PZT 50/50 (Pb2ZrTiO6) (#25), biaxially strained by +2.25% in the (010) plane | LDA | ΔE vs. the undeformed cell: 8.442 meV/atom | ⟨σ∥⟩ (tension positive): 4.245 GPa
boron nitride (BN) (#216), -3% uniaxial deformation along [111] | PBE+D4 | ΔE vs. the undeformed cell: 17.51 meV/atom | longitudinal stress in uniaxial tension (+) or compression (−): -32.17 GPa
InSc2AlO6 (R3), +1.5% biaxial strain in the (0001) plane | HSE06 (remark: doubtful: it includes the strain energy of another functional's geometry) | ΔE vs. the undeformed cell: -3.135 meV/atom
3C-silicon carbide, -1.5% uniaxial deformation along [110] | SevenNet-l3i5 (machine-learned potential) | ΔE vs. the undeformed cell: 2.400 meV/atom | longitudinal stress in uniaxial tension (+) or compression (−): -4.868 GPa